According to DFT (PBEsol), hexagonal SrPt3Si2 (space group No. 191) has an average DOS within approximately ±0.4 eV of the Fermi level of 0.491 states/eV per atom.